{"formula": "Al4As2O9", "sg": "No. 55", "xc": "r²SCAN", "calculated density [g/cc]": 3.95, "decomposition energy ΔEd (compound minus competing phases) [meV/atom]": -3, "cohesive energy of the solid [eV atom⁻¹]": 5.68}
{"formula": "Mn3Ga9Ge", "sg": "P63/mmc", "xc": "r²SCAN", "calculated density [g/cc]": 7.04, "decomposition energy ΔEd (compound minus competing phases) [meV/atom]": 119, "cohesive energy of the solid [eV atom⁻¹]": 3.03, "D(EF) [per eV per atom]": 0.40}
{"formula": "Y3Te2", "sg": "C2/m", "xc": "r²SCAN+rVV10", "calculated density [g/cc]": 5.59, "decomposition energy ΔEd (compound minus competing phases) [meV/atom]": 140, "cohesive energy of the solid [eV atom⁻¹]": 4.75, "D(EF) [per eV per atom]": 0.59}
{"formula": "TiNbP", "sg": "No. 62", "case": "spin polarisation off", "xc": "r²SCAN+rVV10", "calculated density [g/cc]": 6.39, "cohesive energy of the solid [eV atom⁻¹]": 6.20, "D(EF) [per eV per atom]": 0.349}
{"formula": "Na3Fe5O9", "sg": "No. 15", "xc": "r²SCAN+rVV10", "calculated density [g/cc]": 3.90, "decomposition energy ΔEd (compound minus competing phases) [meV/atom]": 11, "cohesive energy of the solid [eV atom⁻¹]": 4.93}
{"formula": "Ge2As2Te5", "sg": "No. 164", "xc": "r²SCAN+rVV10", "calculated density [g/cc]": 6.28, "decomposition energy ΔEd (compound minus competing phases) [meV/atom]": 29, "cohesive energy of the solid [eV atom⁻¹]": 2.96, "measured": "density 6.3 g/cm³ (trigonal, X-ray density)"}
{"formula": "hexagonal Laves phase HfAl2", "xc": "r²SCAN", "calculated density [g/cc]": 7.56, "decomposition energy ΔEd (compound minus competing phases) [meV/atom]": -52, "cohesive energy of the solid [eV atom⁻¹]": 5.06, "D(EF) [per eV per atom]": 0.28, "measured": "density 7.532 g/cm³ (X-ray)"}
{"formula": "Hg8Cd7PdO16", "sg": "No. 12", "xc": "PBEsol", "calculated density [g/cc]": 9.22, "decomposition energy ΔEd (compound minus competing phases) [meV/atom]": 35, "D(EF) [per eV per atom]": 0.11}